At the HSE06 ΔSCF on r2SCAN+rVV10 geometries level, a C atom (in C10H14IrO4; bonded to H and 2 C; C-C 1.39 to 1.42 Å) of the adsorbed product of the step O-H* + Ir(acac)3 → O-Ir(acac)2* + Hacac on hydroxylated α-Al₂O₃(0001) (15.3 bridging OH/nm²) (coverage 0.73 per nm²) (remark: not checked against measurements; the product may have lower forms) shows a core-level C 1s binding-energy shift (relative to C bonded to H and 2 C in gaseous Ir(acac)3) of -1.22 eV.

According to HSE06 ΔSCF on r2SCAN+rVV10 geometries, a C atom (bonded to 3 H and N; C-N 1.48 Å; one of 5 alike) of intact adsorbed HfCp(NMe2)3 on clean Si(100)-p(2×2) with buckled dimers (coverage 0.85 per nm²) (remark: not checked against measurements; partly dissociated, with a bond stretched by over 18%) has a C 1s core-level shift relative to C bonded to 3 H and one N in gas-phase CpHf(NMe2)3 of 0.41 eV.

According to HSE06 ΔSCF on r2SCAN+rVV10 geometries, a C atom (in C4H12N2Si; bonded to 2 H and N) of the adsorbed product of the step O-SiH(NMe2)2* + H → O-SiH(NMe2)(NMeCH2)* + H2 (earlier: SiH(NMe2)3 binds at O-H and loses NMe2 as HNMe2) on (101)-oriented α-cristobalite SiO₂ with a single-silanol surface concentration of 4.9 × 10¹⁴ cm⁻² (coverage 0.61 per nm²) (remark: not checked against measurements; the product may have lower forms; about the mean of a spin-split line) has a C 1s core-level shift relative to C bonded to 3 H and N in gas-phase SiH(NMe2)3 of -0.58 eV.

At the RPBE ΔSCF on r2SCAN+rVV10 geometries level, a C atom (bonded to 3 H and C) of intact adsorbed acetic acid on bare Co(0001) surface (coverage 1.19 per nm²) (remark: not checked against measurements; the hole is probably overscreened in this small cell) shows a ΔBE(C 1s) vs. C bonded to 3 H and C in AcOH(g) after adding Φ of the adsorbate-free surface of -0.70 eV.

At the r2SCAN ΔSCF on r2SCAN+rVV10 geometries level, a C atom (in C7H7O; bonded to H and 2 C; one of 5 alike) of reacted benzaldehyde (turned into C7H7O (with H from the slab, on Si)) on H/Si₀.₅Ge₀.₅(100)-(2×1) with two H per dimer, one on each atom (coverage 0.82 per nm²) (remark: not checked against measurements; one random arrangement of the alloy; other products may be lower) shows a core-level C 1s binding-energy shift (relative to C bonded to H and 2 C in gaseous benzaldehyde, 1.38 and 1.39 Å from its heavy neighbours) of -1.52 eV, an initial-state part of the C 1s shift (relative to C bonded to H and 2 C in gaseous benzaldehyde, 1.38 and 1.39 Å from its heavy neighbours) of -0.23 eV and a final-state (screening) part of the C 1s shift (relative to C bonded to H and 2 C in gaseous benzaldehyde, 1.38 and 1.39 Å from its heavy neighbours) of -1.29 eV.

According to r2SCAN ΔSCF on r2SCAN+rVV10 geometries, a C atom (bonded to 3 H and C; one of 6 alike) of intact adsorbed SiH2(NHtBu)2 on CoSi₂(111) (bare, Si-Co-Si termination) (coverage 0.91 per nm²) (remark: not checked against measurements; at best metastable, as a reacted form is lower) has a core-level C 1s binding-energy shift (relative to C bonded to 3 H and C in gaseous SiH2(NHtBu)2, after adding the adsorbate-free surface's work function) of -0.38 eV, an initial-state part of the C 1s shift (relative to C bonded to 3 H and C in gaseous SiH2(NHtBu)2, after adding the adsorbate-free surface's work function) of 1.36 eV and a final-state (screening) part of the C 1s shift (relative to C bonded to 3 H and C in gaseous SiH2(NHtBu)2, after adding the adsorbate-free surface's work function) of -1.74 eV.

At the PBEsol ΔSCF on r2SCAN+rVV10 geometries level, a C atom (in C4H12N, which has no bond to the surface; bonded to 2 H, N and C) of reacted BuNH2 (turned into C4H12N (with H from the slab, with no bond to the surface)) on (111)-oriented TiN with O on every N site of the next growth layer and H attached to one of every three such O atoms (coverage 1.08 per nm²) (remark: not checked against measurements; an idealized termination; other products may be lower; a charge-transfer final state, so the main line may lie higher) shows a core-level C 1s binding-energy shift (relative to C bonded to 2 H, N and C in gaseous BuNH2, after adding the adsorbate-free surface's work function) of 0.22 eV.

At the HSE06 ΔSCF on r2SCAN+rVV10 geometries level, a C atom (in C3H7Cl2Si; bonded to 2 H, C and Si) of reacted Si(nPr)Cl3 (split into C3H7Cl2Si (on O and Zr) and Cl (on Zr)) on hydroxylated (-111) face of monoclinic-phase ZrO₂ bearing 4.5 bridging OH groups per square nanometer (coverage 0.75 per nm²) (remark: not checked against measurements; other products may be lower) shows a core-level C 1s binding-energy shift (relative to C bonded to 2 H, C and Si in gaseous Si(nPr)Cl3) of -2.07 eV.

At the r2SCAN ΔSCF on r2SCAN+rVV10 geometries level, a C atom (in C6H18N3Si; bonded to 3 H and N; one of 6 alike) of reacted SiH(NMe2)3 (split into C6H18N3Si (on O) and H (on Ru)) on Ru(0001), with a quarter layer of O in hcp hollows (2×2) (coverage 0.99 per nm²) (remark: not checked against measurements; other products may be lower; the hole is probably overscreened in this small cell) shows a C 1s core-level shift relative to C bonded to 3 H and N in gas-phase SiH(NMe2)3, with the work function of the adsorbate-free surface added of 0.27 eV and a final-state (screening) part of the C 1s shift (relative to C bonded to 3 H and N in gaseous SiH(NMe2)3, after adding the adsorbate-free surface's work function) of -1.43 eV.

At the RPBE ΔSCF on r2SCAN+rVV10 geometries level, a C atom (bonded to 2 H and C, and to Rh of the surface; one of 2 alike) of intact adsorbed C2H4 on bare Rh(111) (coverage 1.01 per nm²) (remark: not checked against measurements) shows a ΔBE(C 1s) vs. C bonded to 2 H and C in C₂H₄(g) after adding Φ of the adsorbate-free surface of -2.04 eV.

According to r2SCAN ΔSCF on r2SCAN+rVV10 geometries, a C atom (in C6H16HfN2; bonded to 3 H and N; one of 2 alike) of the adsorbed product of the step O-H* + O-Hf(NEtMe)3* → (O)2Hf(NEtMe)2* + HNEtMe (earlier: Hf(NEtMe)4 binds at O-H and loses NEtMe as HNEtMe) on hydroxylated hexagonal La₂O₃(0001) (10.0 OH/nm²) (coverage 0.83 per nm²) (remark: not checked against measurements; one of several forms of this termination; the surface is metastable, as it has a lower form; the product may have lower forms; a little less sure, as it converged slowly) has a C 1s binding energy shift vs. C bound to 3 H and N in gaseous TEMAH of -1.69 eV and a final-state contribution to the C 1s core-level shift relative to C bonded to 3 H and N in gas-phase Hf(NEtMe)4 of -0.78 eV.

At the r2SCAN ΔSCF on r2SCAN+rVV10 geometries level, a C atom (bonded to H, O and 2 C) of intact adsorbed iPrOH on HfO₂(-111) (monoclinic, fluorinated, F coverage 18.3 nm⁻²) (coverage 0.76 per nm²) (remark: not checked against measurements; the surface is metastable, as it has a lower form; a bond of the surface opens) shows a core-level C 1s binding-energy shift (relative to C bonded to H, O and 2 C in gaseous iPrOH) of 0.61 eV, an initial-state part of the C 1s shift (relative to C bonded to H, O and 2 C in gaseous iPrOH) of 1.74 eV and a final-state (screening) part of the C 1s shift (relative to C bonded to H, O and 2 C in gaseous iPrOH) of -1.13 eV.